Formula, Case, Method, Remark, Result
"hydroxylated m-HfO2(-111) (2.3 terminal OH/nm², 2.3 bridging OH/nm²)", "HfCl4 adsorbed on a full inhibitor layer of (dimethylamino)trimethylsilane (bound by SiMe3(NMe2) + H* → SiC3H9* + C2H7N; 3.1 per nm²), less one molecule per cell,, in-plane cell area 1.31 nm², pressure of the gas 10 Pa", transition-state theory on ωB97M-V//r2SCAN+rVV10, not checked against measurements; the reference layer relaxed to a lower form; with estimated vibrations, "log10 of the equilibrium fractional coverage of the molecular (non-dissociated) precursor state at 250 °C, ignoring its reactions 0.0"
amorphous InGaZnO4 with 6.9 OH per nm², "RuO4 adsorbed, 1.16 nm² cell, gas at 10 Pa", transition-state theory on r2SCAN+rVV10, not checked against measurements; one patch of a glass that a learned potential made; the slab has a lower form, "log10 of the equilibrium fractional coverage of the molecular (non-dissociated) precursor state at 250 °C, ignoring its reactions -4.8"
"OH-terminated disordered RuO2 layer on Ru(0001) at 3.8 OH/nm², modelling native ruthenium oxide", "trimethylaluminium adsorbed, in-plane cell area 1.57 nm², pressure of the gas 10 Pa", transition-state theory on r2SCAN+rVV10, "not checked against measurements; a lower, reacted state exists; includes a change of the surface's moments; includes a rearrangement of the surface; one patch of a glass that a learned potential made", "log10 of the equilibrium fractional coverage of the molecular (non-dissociated) precursor state at 250 °C, ignoring its reactions 0.0"
bare W(110) slab, "pentakis(dimethylamido)tantalum adsorbed on a full inhibitor layer of aniline (bound by aniline → C6H6N* + ½ H2; 2.7 per nm²), in-plane cell area 1.48 nm², pressure of the gas 10 Pa", transition-state theory on optB88-vdW//r2SCAN+rVV10, not checked against measurements; with estimated vibrations, "log10 of the equilibrium fractional coverage of the molecular (non-dissociated) precursor state at 250 °C, ignoring its reactions -4.9"
TiN(111) surface with 1 ML of F at the lattice positions of the next N layer, "tricarbonyl(2,3-dimethylbutadiene)ruthenium adsorbed, in-plane cell area 0.93 nm², pressure of the gas 10 Pa", transition-state theory on rev-vdW-DF2//r2SCAN+rVV10, not checked against measurements, "log10 of the equilibrium fractional coverage of the molecular (non-dissociated) precursor state at 250 °C, ignoring its reactions -10.3"
OH-terminated hexagonal La2O3(0001) at a coverage of 10.0 OH nm⁻², "(cyclopentadienyl)tris(dimethylamido)hafnium adsorbed, in-plane cell area 1.20 nm², pressure of the gas 10 Pa", transition-state theory on optB88-vdW//r2SCAN+rVV10, "not checked against measurements; includes a rearrangement of the surface; the slab has a lower form; the surface has many forms, and lower ones may exist", "log10 of the equilibrium fractional coverage of the molecular (non-dissociated) precursor state at 250 °C, ignoring its reactions -6.5"
pristine Si–Co–Si trilayer-terminated CoSi2(111), "MoO2Cl2 adsorbed on a full inhibitor layer of (dimethylamino)trimethylsilane (bound by SiMe3(NMe2) → SiC5H14N* + H*; 2.7 per nm²), less one molecule per cell,, in-plane cell area 1.10 nm², pressure of the gas 10 Pa", transition-state theory on optB88-vdW//r2SCAN+rVV10, not checked against measurements; with estimated vibrations, "log10 of the equilibrium fractional coverage of the molecular (non-dissociated) precursor state at 400 °C, ignoring its reactions 0.0"
amorphous SiO2 with 4.1 OH/nm², "MoCl5 adsorbed on a full inhibitor layer of benzoic acid (bound by PhCOOH + OH* → C7H5O2* + H2O; 3.4 per nm²), less one molecule per cell,, in-plane cell area 1.45 nm², pressure of the gas 10 Pa", transition-state theory on rev-vdW-DF2//r2SCAN+rVV10, not checked against measurements; one patch of a glass that a learned potential made; the slab has a lower form; with estimated vibrations, "log10 of the equilibrium fractional coverage of the molecular (non-dissociated) precursor state at 400 °C, ignoring its reactions -5.8"
bare Ru(0001) slab, "(cyclopentadienyl)tris(dimethylamido)hafnium adsorbed on a full inhibitor layer of (dimethylamino)trimethylsilane (bound by SiMe3(NMe2) → SiC5H14N* + ½ H2; 1.9 per nm²), in-plane cell area 1.57 nm², pressure of the gas 10 Pa", transition-state theory on optB88-vdW//r2SCAN+rVV10, not checked against measurements; with estimated vibrations, "log10 of the equilibrium fractional coverage of the molecular (non-dissociated) precursor state at 250 °C, ignoring its reactions -7.2"
"amorphous MoO3 with an OH density of 4.1 nm⁻², as a model of native Mo oxide", "H2 adsorbed on a full inhibitor layer of ethanol (bound by EtOH + OH* → C2H5O* + H2O; 3.4 per nm²), in-plane cell area 1.46 nm², pressure of the gas 10 Pa", transition-state theory on r2SCAN+rVV10, this method missed its lab check on layers' densities and losses; one patch of a glass that a learned potential made, "log10 of the equilibrium fractional coverage of the molecular (non-dissociated) precursor state at 250 °C, ignoring its reactions -8.1"
"(0001) surface of wurtzite CoO bearing 5.7 bridging OH groups per square nanometre, representing cobalt native oxide", "bis(ethylcyclopentadienyl)ruthenium adsorbed on a full inhibitor layer of 3-hexyne (bound by hexyne + H* → C6H11*; 2.8 per nm²), less one molecule per cell,, in-plane cell area 1.40 nm², pressure of the gas 10 Pa", transition-state theory on HSE06-D3(BJ)//r2SCAN+rVV10, not checked against measurements; with estimated vibrations, "log10 of the equilibrium fractional coverage of the molecular (non-dissociated) precursor state at 250 °C, ignoring its reactions -6.3"
"bare cubic TaN(100), distorted", "trimethoxy(propyl)silane adsorbed, 1.54 nm² cell, gas at 10 Pa", transition-state theory on optB88-vdW//r2SCAN+rVV10, not checked against measurements; a structure isn't fully relaxed; its electronic state is in doubt; the ideal slab's distortion is peculiar to this cell, "log10 of the equilibrium fractional coverage of the molecular (non-dissociated) precursor state at 250 °C, ignoring its reactions 0.0"
amorphous Si3N4 with 4.3 NH2 and 4.3 NH per nm², "Mo(C6H6)2 adsorbed on a full inhibitor layer of acetylacetone (enol) (bound by Hacac + NH2* → C5H7O2* + NH3; 3.4 per nm²), 1.16 nm² cell, gas at 10 Pa", transition-state theory on optB88-vdW//r2SCAN+rVV10, not checked against measurements; a structure isn't fully relaxed; one patch of a glass that a learned potential made; the slab has a lower form; with estimated vibrations, "log10 of the equilibrium fractional coverage of the molecular (non-dissociated) precursor state at 250 °C, ignoring its reactions -6.0"
amorphous Al2O3 with 7.2 OH/nm², "MoO2Cl2 adsorbed on a full inhibitor layer of butylsilane (bound by SiH3(nBu) + H* → SiC4H11* + H2; 2.7 per nm²), less one molecule per cell,, in-plane cell area 1.11 nm², pressure of the gas 10 Pa", transition-state theory on ωB97M-V//r2SCAN+rVV10, not checked against measurements; one patch of a glass that a learned potential made; the slab has a lower form; with estimated vibrations, "log10 of the equilibrium fractional coverage of the molecular (non-dissociated) precursor state at 400 °C, ignoring its reactions -8.5"
(2×1)-reconstructed Si(100) with each dimer capped by one OH and one H (OH groups all on the same side of the row), "methoxo(methyl)bis(methylcyclopentadienyl)hafnium adsorbed, in-plane cell area 1.18 nm², pressure of the gas 10 Pa", transition-state theory on HSE06-D3(BJ)//r2SCAN+rVV10, not checked against measurements, "log10 of the equilibrium fractional coverage of the molecular (non-dissociated) precursor state at 250 °C, ignoring its reactions -6.4"
"hydroxylated rutile SnO2(110), with 4.7 terminal OH and 4.7 bridging OH per nm²", "MoF6 adsorbed, in-plane cell area 1.29 nm², pressure of the gas 10 Pa", transition-state theory on optB88-vdW//r2SCAN+rVV10, not checked against measurements; includes a surface proton's move; sensitive to the slab's thickness, "log10 of the equilibrium fractional coverage of the molecular (non-dissociated) precursor state at 250 °C, ignoring its reactions -4.0"